DFT results

formula	space group	method	remark	formation energy referenced to the Cmcm phases of LaScO2Se and LaScO2S [meV atom⁻¹]
La2Sc2O4SeS	Amm2	SevenNet-0 (machine-learned potential)	doubtful: the cell and its end members may not have kept one structure	2.340